1. reaction cyclo[CCCHCHCH]* → CHCHCHCC* on Mo/N-terminated β-Mo2N(001): optB88-vdW//rev-vdW-DF2 (remark: not checked against measurements) ΔE of reaction with adsorbates at infinite separation 0.01 eV
2. CH₂CCHC* → CHCCHC* + H* on Ru(10-15): optB88-vdW//rev-vdW-DF2 (remark: not checked against measurements) ΔE of reaction with adsorbates at infinite separation 0.08 eV
3. pristine Mo(110), reaction C4H9S* → C4H8 + SH* at a full inhibitor layer of butanethiol (bound by BuSH → C4H9S* + ½ H2; 5.9 per nm²), supercell area of 1.54 nm²: rev-vdW-DF2//r2SCAN+rVV10 (remark: r2SCAN+rVV10 missed its lab check on layers' densities and losses) reaction energy to the adsorbed products 1.06 eV, energy change of reaction, with the gaseous product released from the surface 1.43 eV, ΔE_des (gaseous product) 0.37 eV
4. Si(111), with one H on each top Si atom, etch step (*Si)SiH3 + H(g) → *Si• + SiH4(g) (H• breaking the last Si-Si back bond; once the site has reacted with 2 H2), 1.15 nm² cell: r2SCAN+rVV10 (remark: not checked against measurements; its electronic state is in doubt) reaction energy from the separated reactants to the adsorbed products, before desorption -1.96 eV, energy to desorb the gaseous product 0.21 eV
5. amorphous SiO₂ with 4.1 OH per 100 Å² of surface, reaction O-[C2H6ClSi]* + Hf(NMe2)4 → O-Hf(NMe2)3* + [C2H6ClSi]NMe2 (Hf(NMe2)4 = tetrakis(dimethylamido)hafnium) at a full inhibitor layer of dichlorodimethylsilane (bound by SiMe2Cl2 + H* → SiC2H6Cl* + HCl; 2.8 per nm²), supercell area of 1.45 nm²: r2SCAN+rVV10 (remark: not checked against measurements; one patch of a glass that a learned potential made; the slab has a lower form) energy of the adsorbed products relative to the separated reactants 0.39 eV, energy of the separated products relative to the separated reactants -0.54 eV
6. the reaction Ir(acac)(CO)* → Ir(acac)* + CO* on Si-terminated IrSi(011) (axes b < a < c), acac: acetylacetonate: r2SCAN+rVV10//rev-vdW-DF2 (remark: this method puts whole depositions too far uphill) ΔE of reaction with adsorbates at infinite separation 1.34 eV
7. surface reaction N(CH₃)₂_ads → CH₃NCH₂_ads + H_ads on CoSi(100), Co/Si termination: RPBE//rev-vdW-DF2 (remark: not checked against measurements) ΔE of reaction with adsorbates at infinite separation 0.37 eV
8. breakup of the adsorbed acetylacetonate complex Al(N(CH₃)₂)(acac) into the adsorbates Al(acac) and N(CH₃)₂ on aluminum/cobalt-terminated CoAl(110), acac: acetylacetonate: optB88-vdW//rev-vdW-DF2 (remark: this method puts whole depositions too far uphill) ΔE of reaction with adsorbates at infinite separation 0.54 eV
9. CCN(ads) → C2(ads) + N(ads) on Al-terminated γ-TiAl(110): RPBE//rev-vdW-DF2 (remark: not checked against measurements) ΔE of reaction with adsorbates at infinite separation -0.69 eV
10. reaction Al(iPr-amd)(CH3)2* → Al(iPr-amd)(CH3)* + CH3* on Cu(111), iPr-amd: N,N'-diisopropylacetamidinate: RPBE//rev-vdW-DF2 (remark: this method puts whole depositions too far uphill) ΔE of reaction with adsorbates at infinite separation 0.36 eV
11. *Si₃H₈ → *SiH₃SiH₂ + *SiH₃ on the Si-terminated (111) facet of C54-TiSi₂: rev-vdW-DF2 (remark: not checked against measurements) ΔE of reaction with adsorbates at infinite separation -0.29 eV
12. pristine W(110), reaction [C4H3N]H* + HfCp(NMe2)3 → [C4H3N]Hf(C5H5)(NMe2)2* + HNMe2 (HfCp(NMe2)3 = (cyclopentadienyl)tris(dimethylamido)hafnium) at a full inhibitor layer of pyrrole (bound by pyrrole → C4H4N* + ½ H2; 4.7 per nm²), less one molecule per cell,, supercell area of 1.48 nm²: r2SCAN+rVV10 (remark: not checked against measurements) energy of the adsorbed products relative to the separated reactants -0.75 eV, energy of the separated products relative to the separated reactants -0.39 eV
13. amorphous HfO2 with 6.7 OH per nm², reaction O-H* + HfI4 → O-HfI3* + HI at a full inhibitor layer of (dimethylamino)trimethylsilane (bound by SiMe3(NMe2) + H* → SiC3H9* + C2H7N; 2.5 per nm²), less one molecule per cell,, 1.19 nm² cell: r2SCAN+rVV10 (remark: not checked against measurements; one patch of a glass that a learned potential made) energy of the adsorbed products relative to the separated reactants -1.98 eV, energy of the separated products relative to the separated reactants -1.48 eV
14. the reaction SiN* → N* + Si* on Ru/Si-terminated CsCl-type RuSi(110): optB88-vdW//rev-vdW-DF2 (remark: not checked against measurements) ΔE of reaction with adsorbates at infinite separation 0.71 eV
15. the reaction HCOO* → CO2* + H* on Rh(111): RPBE//rev-vdW-DF2 (remark: not checked against measurements) ΔE of reaction with adsorbates at infinite separation -0.25 eV
16. β-Si₃N₄(0001) with 6.0 OH/nm² and 6.0 NH/nm², reaction O-H* + Hf(MeCp)2Me2 → O-Hf(MeCp)2Me* + CH4 (Hf(MeCp)2Me2 = dimethylbis(methylcyclopentadienyl)hafnium), supercell area of 1.50 nm²: ωB97M-V//r2SCAN+rVV10 (remark: not checked against measurements; the slab has a lower form) energy of the adsorbed products relative to the separated reactants -2.67 eV, energy of the separated products relative to the separated reactants -2.49 eV, ΔE_rxn (separated reactants → separated products, surface annealed) -2.61 eV, ΔE_des (gaseous product) 0.18 eV
17. the reaction Al(CH3CH(CH2)CH3)2(CH3)* → Al(CH3CH(CH2)CH3)2* + CH3* on Al-terminated Al3Ti(110): optB88-vdW//rev-vdW-DF2 (remark: this method puts whole depositions too far uphill) ΔE of reaction with adsorbates at infinite separation -0.27 eV
18. the reaction Al(CH3)2Cl2* → Al(CH3)2Cl* + Cl* on Al/Ni-terminated NiAl(110): rev-vdW-DF2 (remark: this method puts whole depositions too far uphill) ΔE of reaction with adsorbates at infinite separation -0.06 eV
19. Al(CH₃CH(CH₂)CH₃)3 + IrCl(CO)₃ → Al(CH₃CH(CH₂)CH₃)3Cl + Ir(CO)₃ (all species adsorbed, IrAl(110), Al/Ir termination): r2SCAN+rVV10//rev-vdW-DF2 (remark: this method puts whole depositions too far uphill; a bond is so stretched that an adsorbate may be little more than its pieces) ΔE of reaction with adsorbates at infinite separation -0.30 eV
20. amorphous Al₂O₃ with 7.2 OH per 100 Å² of surface, reaction O-H* + Si2H6 → O-SiH3* + SiH4, supercell area of 1.11 nm²: HSE06-D3(BJ)//r2SCAN+rVV10 (remark: not checked against measurements; one patch of a glass that a learned potential made; other bonds change too; the slab has a lower form) energy of the adsorbed products relative to the separated reactants -1.67 eV, energy of the separated products relative to the separated reactants -1.32 eV, ΔE_des (gaseous product) 0.35 eV
21. hydroxylated monoclinic ZrO₂(-111) with 4.5 bridging OH/nm², reaction O-Zr(C5H5)(NMe2)2* → O-Zr(C5H5)(NMeCH2)* + HNMe2 (hydrogen transfer between ligands; following O-H* + ZrCp(NMe2)3 → O-Zr(C5H5)(NMe2)2* + HNMe2; the grafted Zr is bonded to two O of the surface), surface supercell of 1.33 nm²: RPBE//r2SCAN+rVV10 (remark: not checked against measurements) ΔE to the non-interacting products (reaction energy) 1.16 eV, reaction energy to separated products at the most favorable site found 0.46 eV, reaction energy to the adsorbed products, before desorption 1.52 eV, desorption energy of the volatile product -0.36 eV
22. dissociation of adsorbed HCN into CH* and N* on Si-terminated CoSi₂(111): RPBE//rev-vdW-DF2 (remark: not checked against measurements; the surface itself rearranges) ΔE of reaction with adsorbates at infinite separation 1.58 eV
23. elementary step CCHCCHCO* + * → CHCCHC* + CO* on Ir(111): optB88-vdW//rev-vdW-DF2 (remark: not checked against measurements) ΔE of reaction with adsorbates at infinite separation -0.64 eV